Calculated properties

G0W0@ωB97X-D3(BJ)//ωB97X-D3(BJ) run on gaseous ReS3, name: rhenium trisulfide (remark: not checked against measurements) finished: binding energy of occupied level 1 (counted from the highest, with levels of like energy grouped) = 9.4 eV, binding energy of occupied level 2 (counted from the highest, with levels of like energy grouped) = 9.8 eV, binding energy of occupied level 3 (counted from the highest, with levels of like energy grouped) = 10.5 eV, binding energy of occupied level 4 (counted from the highest, with levels of like energy grouped) = 10.7 eV, binding energy of occupied level 5 (counted from the highest, with levels of like energy grouped) = 11.1 eV, binding energy of occupied level 6 (counted from the highest, with levels of like energy grouped) = 11.9 eV
G0W0@ωB97X-D3(BJ)//ωB97X-D3(BJ) run on gaseous VBr2, name: vanadium dibromide (remark: not checked against measurements) finished: binding energy of occupied level 1 (counted from the highest, with levels of like energy grouped) = 9.7 eV, binding energy of occupied level 2 (counted from the highest, with levels of like energy grouped) = 10.2 eV, binding energy of occupied level 3 (counted from the highest, with levels of like energy grouped) = 11.0 eV, binding energy of occupied level 4 (counted from the highest, with levels of like energy grouped) = 11.2 eV, binding energy of occupied level 5 (counted from the highest, with levels of like energy grouped) = 11.4 eV, binding energy of occupied level 6 (counted from the highest, with levels of like energy grouped) = 11.5 eV
G0W0@ωB97X-D3(BJ)//ωB97X-D3(BJ) run on gaseous SnMeCl, name: chloro(methyl)tin finished: binding energy of occupied level 1 (counted from the highest, with levels of like energy grouped) = 8.9 eV
G0W0@ωB97X-D3(BJ)//ωB97X-D3(BJ) run on gaseous CFI, name: fluoroiodomethylene finished: binding energy of occupied level 1 (counted from the highest, with levels of like energy grouped) = 9.9 eV, binding energy of occupied level 2 (counted from the highest, with levels of like energy grouped) = 10.7 eV, binding energy of occupied level 3 (counted from the highest, with levels of like energy grouped) = 10.7 eV, binding energy of occupied level 4 (counted from the highest, with levels of like energy grouped) = 15.7 eV, binding energy of occupied level 5 (counted from the highest, with levels of like energy grouped) = 18.3 eV
G0W0@ωB97X-D3(BJ)//ωB97X-D3(BJ) run on gaseous WF5, name: tungsten pentafluoride (remark: not checked against measurements) finished: binding energy of occupied level 1 (counted from the highest, with levels of like energy grouped) = 9.4 eV, binding energy of occupied level 2 (counted from the highest, with levels of like energy grouped) = 15.1 eV, binding energy of occupied level 3 (counted from the highest, with levels of like energy grouped) = 15.4 eV, binding energy of occupied level 4 (counted from the highest, with levels of like energy grouped) = 16.5 eV, binding energy of occupied level 5 (counted from the highest, with levels of like energy grouped) = 16.9 eV, binding energy of occupied level 6 (counted from the highest, with levels of like energy grouped) = 17.5 eV
G0W0@ωB97X-D3(BJ)//ωB97X-D3(BJ) run on gaseous AsEt, name: ethylarsenic (remark: not checked against measurements) finished: binding energy of occupied level 1 (counted from the highest, with levels of like energy grouped) = 8.7 eV, binding energy of occupied level 2 (counted from the highest, with levels of like energy grouped) = 10.1 eV, binding energy of occupied level 3 (counted from the highest, with levels of like energy grouped) = 10.7 eV, binding energy of occupied level 4 (counted from the highest, with levels of like energy grouped) = 13.0 eV, binding energy of occupied level 5 (counted from the highest, with levels of like energy grouped) = 13.4 eV, binding energy of occupied level 6 (counted from the highest, with levels of like energy grouped) = 14.4 eV
G0W0@ωB97X-D3(BJ)//ωB97X-D3(BJ) run on gaseous V(OMe)3, name: trimethoxovanadium (remark: not checked against measurements) finished: binding energy of occupied level 1 (counted from the highest, with levels of like energy grouped) = 7.8 eV, binding energy of occupied level 2 (counted from the highest, with levels of like energy grouped) = 8.3 eV, binding energy of occupied level 3 (counted from the highest, with levels of like energy grouped) = 9.8 eV, binding energy of occupied level 4 (counted from the highest, with levels of like energy grouped) = 10.4 eV, binding energy of occupied level 5 (counted from the highest, with levels of like energy grouped) = 10.7 eV, binding energy of occupied level 6 (counted from the highest, with levels of like energy grouped) = 11.0 eV
G0W0@ωB97X-D3(BJ)//ωB97X-D3(BJ) run on gaseous NiCl2(C2H4), name: dichloro(ethylene)nickel (remark: not checked against measurements) finished: binding energy of occupied level 1 (counted from the highest, with levels of like energy grouped) = 10.5 eV, binding energy of occupied level 2 (counted from the highest, with levels of like energy grouped) = 10.9 eV, binding energy of occupied level 3 (counted from the highest, with levels of like energy grouped) = 11.0 eV, binding energy of occupied level 4 (counted from the highest, with levels of like energy grouped) = 11.2 eV, binding energy of occupied level 5 (counted from the highest, with levels of like energy grouped) = 11.3 eV, binding energy of occupied level 6 (counted from the highest, with levels of like energy grouped) = 11.4 eV